monoclinic palladium diselenide (PdSe2) (P21/c) / r2SCAN+rVV10 / lattice parameter along the a axis 4.176 Å / unit-cell edge length b 5.723 Å / c-axis length 5.881 Å / lattice angle β of the conventional cell 110.7 deg
monoclinic B3NPAs (Cm) / r2SCAN+D4 / N(E) within ~0.2 eV of EF 0.074 states/eV per atom
hexagonal intermetallic MnWIr6 (P-6m2) / PET-OMat-S (machine-learned potential) (remark: not the ground state) / bulk elastic modulus 284 GPa
double perovskite CaHe2ZrF6(110) surface, 9.0 Å film / DFT (r2SCAN) / conduction band minimum below the vacuum level 3.11 eV